At the r²SCAN level, a neutral Ir-on-Sc antisite in C15 ScIr2 (Fd-3m) (24-atom cell, Ir-rich) shows a formation energy of 1.36 eV.
At the HSE06 level, a neutral Cl vacancy (2-fold site) in a sheet of LiZnCl3 (40-atom cell) (remark: doubtful) shows an electron affinity of 4.68 eV.
At the r²SCAN+SOC level, the (100) surface of Ta3NbV (C2/m) (6.6 Å film) shows a density of states within about 0.2 eV of the Fermi level of 1.427 states/eV per atom.
At the AM05 level, a (100) slab of ordered Rb0.5K0.5SbS2 (C2) (film thickness 11.4 Å) shows an ionization energy of 4.44 eV.
According to MACE-MPA-0 (machine-learned potential), Mg2Cd2TeSe3 (C2) has a volume of 30.2 Å³ per atom.
According to r²SCAN, In substituting for Ni in BaNiO3 (P63mc) (1 in 6) has a theoretical widest gap near the Fermi level of 1.715 eV and a theoretical gap between filled and empty levels of 0.000 eV.
According to LDA, a (110) slab of ScIrCoGa (F-43m) (film thickness 8.6 Å) has a work function of 4.20 eV.
According to PBEsol, a neutral Li interstitial in Mg2RuFeO6 (R3) (40-atom supercell, referenced to the pure elements) (remark: doubtful) has a formation energy of -1.62 eV.
At the r²SCAN level, a neutral vacant Si site (site 1 of 8) in GeSi2 (Pm) (simulation box of 24 atoms) shows a mean outward shift of the defect site's first shell of neighbours of -0.038 Å and a largest shift of a host atom of 0.338 Å.
According to vdW-DF-C09, a 2D sheet of Mg2MnCl6 (C2/m) (1-layer-thick film) has an ionization energy of 6.34 eV.
According to PBEsol, a Cd dopant on an In site (site 1 of 3) in ordered In0.6Ga0.4P (Cm) (1/9 substitution) has a substitution energy of 0.94 eV.
At the PBEsol level, YB2C (Pbam) (remark: without LO-TO splitting) shows a highest zone-center phonon of 1093 cm⁻¹.
At the r²SCAN level, a neutral Ti-on-Zr antisite in ZrTi3Fe4 (P4/mmm) (32-atom cell, from the pure elements) shows a formation energy of -0.72 eV.
At the PBEsol level, H substituting for O in SrIn2O4 (Fd-3m) (1 in 16) shows a theoretical widest gap near the Fermi level of 2.156 eV and a theoretical gap between filled and empty levels of 0.000 eV. Experimentally, undoped SrIn2O4 (tunnel structure, Pnma) has a band gap of 3.6 eV.
According to r²SCAN+SOC, Ta2Sn (I4/mmm) has a density of states within about 0.2 eV of the Fermi level of 0.396 states/eV per atom and a mean Fermi velocity of 5.021 10⁵ m/s.
According to r²SCAN, a (100) slab of Cs2NiBr5 (I4mm) (film thickness 18.8 Å) has a magnetic moment of 0.12 μB per atom.
According to PBEsol, a (100) slab of ordered Sn0.8Ge0.2Te (I4) (film thickness 14.7 Å) has a theoretical band gap of 0.44 eV.
At the LDA level, a neutral vacant Ni site in Zr4NiSn (P4/mcc) (simulation box of 24 atoms) shows a density of states within about 0.4 eV of the Fermi level of 1.208 states/eV per atom.
At the optB88-vdW level, Co2Pd2PtMn4 (C2/m) shows a magnetic moment of 1.80 μB per atom.
According to r²SCAN, Na3Ca3Sb2Bi (P-62m) has a hole mass (harmonic mean over directions) of 0.330 m_e.
At the r²SCAN level, a (010) slab of ordered In0.5Al0.5Se (P-1) (film thickness 20.2 Å) shows an electron affinity of 3.92 eV.
At the r²SCAN level, a Te dopant on a Se site (next to 6 Pb) in MgPb2Se3 (P-3m1) (1/12 substitution) shows a lattice constant a of 4.207 Å, a lattice constant c of 10.53 Å, a mean distance from the doped site to its 6 nearest neighbours of 3.146 Å and a change in volume per atom of 1.598 %.
According to BEEF-vdW, a neutral B interstitial in Zr6BI12 (R-3) (simulation box of 38 atoms) has a density of states within about 0.4 eV of the Fermi level of 0.324 states/eV per atom.
At the HSE06 level, a Co dopant on a Pd site (14-fold site) in Pd3B (Pnma) (1/24 substitution) shows a substitution energy of 0.48 eV.